Computed values

crystal & symmetry & method & result \\
\hline
CdZn$_{2}$O$_{3}$ & No. 9 & DFT (r2SCAN) & cadmium phonon band centre 121 cm-1; zinc phonon band centre 181 cm-1; oxygen phonon band centre 430 cm-1 \\
Ni(H$_{2}$PO$_{4}$)$_{2}$·2H$_{2}$O & No. 14 & r2SCAN+U+rVV10 & nickel phonon band centre 211 cm-1; hydrogen phonon band centre 1642 cm-1; phosphorus phonon band centre 635 cm-1; oxygen phonon band centre 499 cm-1 \\
Y$_{3}$C & No. 71 & r2SCAN+rVV10 & yttrium phonon band centre 130 cm-1; carbon phonon band centre 357 cm-1 \\
Cu$_{3}$NbSe$_{2}$S$_{2}$ & No. 35 & DFT (r2SCAN) & copper phonon band centre 130 cm-1; niobium phonon band centre 236 cm-1; selenium phonon band centre 159 cm-1; sulfur phonon band centre 272 cm-1 \\
Sn(SeO$_{3}$)$_{2}$ & No. 205 & DFT (r2SCAN) & tin phonon band centre 207 cm-1; selenium phonon band centre 250 cm-1; oxygen phonon band centre 446 cm-1 \\
Sr$_{3}$Ni$_{2}$O$_{5}$ & No. 71 & r2SCAN+U & strontium phonon band centre 156 cm-1; nickel phonon band centre 253 cm-1; oxygen phonon band centre 377 cm-1 \\
Cu2ZnGeSe2S2 & Pmn21 & DFT (r2SCAN) & copper phonon band centre 120 cm-1; zinc phonon band centre 143 cm-1; germanium phonon band centre 199 cm-1; selenium phonon band centre 162 cm-1; sulfur phonon band centre 273 cm-1 \\
Ba4LuRe2O12 & R-3m & DFT (r2SCAN) & barium phonon band centre 95 cm-1; lutetium phonon band centre 144 cm-1; rhenium phonon band centre 197 cm-1; oxygen phonon band centre 386 cm-1 \\
SnClF & No. 62 & r2SCAN+rVV10 & tin phonon band centre 100 cm-1; chlorine phonon band centre 143 cm-1; fluorine phonon band centre 235 cm-1 \\
Ti$_{2}$B$_{3}$ & No. 63 & DFT (r2SCAN) & titanium phonon band centre 304 cm-1; boron phonon band centre 637 cm-1 \\
EuCrTeO$_{6}$ & No. 163 & DFT (r2SCAN) & mean vibrational frequency 374 cm-1; Debye temperature from the mean phonon frequency 717 K; largest gap in the phonon spectrum 37 cm-1; vibrational energy at 0 K 69.5 meV per atom; gravimetric heat capacity at constant volume (298 K) 0.392 J/(g K) \\
Ba$_{3}$SrBiO$_{6}$ & No. 148 & DFT (r2SCAN) & barium phonon band centre 97 cm-1; strontium phonon band centre 150 cm-1; bismuth phonon band centre 132 cm-1; oxygen phonon band centre 293 cm-1 \\